Calculated properties

Crystal, Symmetry, System, Method, Remark, Result
LaMg₂Ni, No. 63, "after r2SCAN structural relaxation, unit cell with a < c < b", PBEsol, -, ballistic conductance per unit area across the (111) plane 0.464 ×10¹⁵ S/m²
"NH₂- and H-passivated Si(100)-2×1 (one of each per dimer, NH₂ lining one side of the row and H the other)", -, -, PBEsol ΔSCF on r2SCAN+rVV10 geometries, -, "bulk-like Si 2p3/2 binding energy at about 6 Å depth (vacuum-level reference, calibrated using one measured line) 103.39 eV"
α-quartz silica, No. 154, "interstitial O complexed with a Ge-for-Si substitution, charge +1, spin 1/2, about C1 symmetry, nucleus: O with 1 O at 1.31 Å and 1 Ge at 1.93 Å, part of the defect and with the most spin", DD-PBE0 on HSE06 geometries, -, Fermi contact hyperfine coupling a_iso of ¹⁷O -65.3 MHz; ¹⁷O axial hyperfine parameter b with A∥ = a + 2b -94.3 MHz; spin density integrated over the atom's Voronoi cell 0.522 electrons
silicon carbide, No. 186, "4H phase, sheared along [21̄1̄0] on (0001), remaining stresses zero", RPBE, the same calculation in r2SCAN missed its lab check, ideal shear strength (ISS) taken as the first peak in true stress 30.7 GPa
the gas-phase silylation SnCl2 + Si2H6 → Sn(SiH3)Cl + SiH3Cl, -, -, ωB97M-V//ωB97X-D3(BJ), not checked against measurements, H(products) − H(reactants) at 298 K 42.3 kJ/mol; Gibbs free energy of reaction at 100 °C and 1 bar 38.6 kJ/mol; Gibbs free energy of reaction at 200 °C and 1 bar 37.9 kJ/mol; Gibbs free energy of reaction at 300 °C and 1 bar 37.4 kJ/mol; Gibbs free energy of reaction at 400 °C and 1 bar 37.0 kJ/mol
adatom of O on free-standing monolayer MoS2 (2H) under 2% biaxial compression, -, -, dielectric-dependent range-separated hybrid r2SCAN, -, charge state with the lowest formation energy at midgap E_F 0.00 e; upper limit of the stable charge-state range 0.00 e; lowest stable charge state -1 e
amorphous Si₃N₄ with 4.3 NH₂ and 4.3 NH per 100 Å² of surface, -, "reaction RuO4 → RuO4* (in which the surface's Si-N bond parts) at a full inhibitor layer of benzenethiol (bound by PhSH + NH2* → C6H5S* + NH3; 3.4 per nm²), simulation cell cross-section 1.16 nm²", rev-vdW-DF2//r2SCAN+rVV10, "not checked against measurements; from a constrained structure, not a true saddle; its edge-sharing tetrahedra may be unusually reactive; one patch of a glass that a learned potential made; the slab has a lower form", "E_TS relative to the separated reactants 2.74 eV; activation barrier relative to the adsorbed state 3.04 eV; increase in TS energy caused by the inhibitor, relative to the uninhibited surface, each at its best site 2.41 eV"
low-density amorphous InGaZnO₄ (5.24 g/cm³), -, "O atom (bonded to 1 In, 1 Ga and 2 Zn at 1.90 to 2.19 Å), quenched structure 5, no defects", r2SCAN with semicore states, "such values missed their lab check; a learned potential made the glass; the sign means little, as η is near 1", nuclear quadrupole coupling constant C_Q of ¹⁷O -3.08 MHz
Rb2Au3Tl, Pmma, "r2SCAN structure, axes a < b < c", LAK + Boltzmann transport with a constant mean free path, the same calculation in r2SCAN missed its lab check; the mean Hall coefficient's sign depends on the scattering that is assumed; so anisotropic that a polycrystal's value can lie far from the mean, "ordinary Hall effect (OHE) coefficient in a weak a-axis magnetic field at 295 K (negative for electrons) -189 ×10⁻¹⁰ m³/C; 295 K ordinary Hall coeff. (low field, B along b, − for electrons, + for holes) 85.2 ×10⁻¹⁰ m³/C; ordinary Hall coefficient R_0 in the low-field limit (T = 295 K, H ∥ c, negative for electrons) 51.4 ×10⁻¹⁰ m³/C; ordinary R_H at 295 K (low-field limit, directional average, negative if electron-like) -17.3 ×10⁻¹⁰ m³/C"
an isolated pair of neutral Cl and Mn atoms, -, "lowest electronic state found, positive if the Mn end is positive", scalar-relativistic r2SCAN, -, μ(R = 0.5 Å) 4.46 D; μ(R = 0.6 Å) 4.08 D; μ(R = 0.7 Å) 3.18 D; μ(R = 0.8 Å) 2.60 D; μ(R = 0.9 Å) 1.97 D; μ(R = 1 Å) 0.15 D
surface reaction chain-C6(ads) → CCCC(ads) + C2(ads) on Ru(101̄5), -, chain-C6: a chain of bare carbon atoms, optB88-vdW//rev-vdW-DF2, not checked against measurements, "reaction energy E_rxn, non-interacting separate adsorbates -0.74 eV"
adsorbate-free rutile-type TiO₂(110), -, "etch step CCl4(g) → CCl2 (on 1 O) + 2 Cl (each on 1 Ti) (CCl4 breaking its C-Cl bond), 1.15 nm^2 surface supercell", HSE06-D3(BJ)//r2SCAN+rVV10, not checked against measurements; sensitive to the slab's thickness, initial-state adsorption energy E_ads (negative values indicate binding) -0.82 eV; energy of the product relative to the separated reactants -2.81 eV
Cu(111) (clean surface), -, "ordered monolayer of the thiol C4H10S (R-SH → RS* + ½ H2, R = butyl)", rev-vdW-DF2, "not checked against measurements; without the metal adatoms that real thiolates bind; a small difference, which magnifies errors", reaction energy per additional molecule as coverage goes from 3.64 to 4.55 nm⁻² (negative if favourable) -1.3 eV; reaction energy per additional molecule as coverage goes from 4.55 to 5.21 nm⁻² (negative if favourable) -1.3 eV
the gas-phase dissociative ionization e⁻ + HNC → NH + C⁺ + 2 e⁻, -, parent molecule: hydrogen isocyanide, CCSD(T)//ωB97X-D3(BJ), -, "E_th (thermochemical, 0 K) 20.18 eV"
Ruddlesden-Popper form of Sr₄Zr₃O₁₀, -, "stress-free, space group P21/c, the ideal Ruddlesden-Popper cell's axes a ≤ b, single domain at 0 K and fixed strain", PBEsol, not checked against measurements; the Ruddlesden-Popper cell can't hold tilts that may lower it, secant permittivity along b between ±1 MV/cm 34.2; field-induced polarization along b at 1 MV/cm 2.94 μC/cm²; energy-storage density W at E = 1 MV/cm (E ∥ b) 1.47 J/cm³
Co(0001) with adsorbed SiClCH₃, -, -, r2SCAN+rVV10//rev-vdW-DF2, the same calculation in rev-vdW-DF2 missed its lab check, "E_form using CH₄, SiH₄, HCl and H₂ gases as references -1.87 eV"
fragmentation of adsorbed Rh(CH₂CHCH₂) into one Rh adatom and adsorbed CH₂CHCH₂ on Rh(111) already carrying 11.9 O adatoms per square nanometer, -, cell cross-section 1.01 nm^2, harmonic transition-state theory on optB88-vdW//rev-vdW-DF2, "the same calculation in rev-vdW-DF2 missed its lab check on clean surfaces' barriers; the layer rearranges into a higher form than its reference, and a lower one may exist; the barrier may be too high, as the path starts above the reactants' lowest state", log10 k_f(200 °C) in s⁻¹ -10.8; log10 k_f(300 °C) in s⁻¹ -6.7; log10 k_f(400 °C) in s⁻¹ -3.8; log10 of the backward rate constant in site⁻¹ s⁻¹ at 300 °C and unit coverages 1.4
reactant complex of the gas-phase reaction Hf(CH3O)3Cp + Si(OH)2(OSiH3)2 → Hf(OSi(OH)(OSiH3)2)(CH3O)2Cp + CH3OH, -, singlet; second reactant: a molecular model of a geminal silanol; surface modeled: silica, ωB97X-D3(BJ), -, ΔS with respect to the free reactants at 298 K and 1 bar -270.5 J/(mol K); bond length d_Hf–O of the additional bond between the two reacting species 2.25 Å; Hf-O Mayer bond order (extra bond between the reactants) 0.33; bond length d_O–Si of the additional bond between the two reacting species 1.90 Å; O-Si Mayer bond order (extra bond between the reactants) 0.58; net Hirshfeld charge on the first reactant moiety 0.22 e
water interstitial (H2O or 2 OH) in amorphous In-Ga-Zn oxide of atomic ratio In:Ga:Zn = 3:2:1, -, "at a site beside a void where it rests at charge 0 as two hydroxyls, with O bonded to In at 2.19 Å, In at 2.27 Å, In at 2.38 Å, and O bonded to Ga at 1.96 Å, Ga at 2.02 Å, Fermi level at the conduction band minimum, against water vapour", r2SCAN, "a learned potential made the glass; not checked against measurements, and a related check on crystals missed; without dispersion; one site in one model", ΔE_f (charge 0) -0.58 eV
dissociative ionization of gaseous BiH₃ into BiH₂ + H⁺ + 2 e⁻ by electron impact, -, -, PBE0-D3(BJ)//ωB97X-D3(BJ), not checked against measurements, "E_th (thermochemical, 0 K) 16.06 eV"
gas-phase dissociation SnCl(OMe)⁻ → SnCl + OCH3⁻, -, -, ωB97M-V//ωB97X-D3(BJ), not checked against measurements, ΔE of dissociation at 0 K 3.00 eV
rutile-type TiO₂ with 1 substitutional Mg on the Ti sublattice and 1 vacancy on the O sublattice per 8-formula-unit cell, -, "most stable configuration found, (001)-oriented film, 0% in-plane biaxial strain, Cm symmetry, axes of the ideal rutile cell, a ≤ b", PBEsol, the same calculation in PBEsol on the r2SCAN+rVV10 structure missed its lab check, ε_∞ along a 6.00; clamped-ion permittivity along the b axis 6.00; optical-frequency dielectric constant for E ∥ c 6.83
the reaction cyclo[C(CHCH)CHCHCHCH]* → cyclo[C(CHCH)CCHCHCH]* + H* on Ir(211), -, -, harmonic transition-state theory on RPBE//rev-vdW-DF2, -, log10 k_f(200 °C) in s⁻¹ 2.0; log10 k_f(300 °C) in s⁻¹ 4.0; log10 k_f(400 °C) in s⁻¹ 5.4; log10 of the backward rate constant in site⁻¹ s⁻¹ at 300 °C and unit coverages 4.0
Mo((CH3)3CN)2(N(CH3)2)2 adsorbed on Mo(110) precovered with 14.3 Zn per nm², -, cell cross-section 1.75 nm^2, optB88-vdW//rev-vdW-DF2, the same calculation in rev-vdW-DF2 missed its lab check on clean surfaces; it binds differently on the clean surface, ΔE_ads relative to the clean surface (positive = weaker adsorption) 3.25 eV